Simulation summary

Ru(10-15) with adsorbed cyclo-C(CHCH2)CCCHCH; optB88-vdW//rev-vdW-DF2 (remark: the same calculation in rev-vdW-DF2 missed its lab check); formation energy relative to CH4(g) and H2(g) 5.89 eV